Computed values

Task: estimate the PBEsol at r²SCAN's lattice result for Be on Ga's site in CuAu-I ordered InGaAs2 (space group P-4m2) (In and Ga in alternate (001) planes (the real alloy is mostly random), charge -1, D2d symmetry).
Answer: ⟨d(Be–As)⟩ (defect Be, 4 neighbors, 64-site cell, 1 k-point) 2.315 Å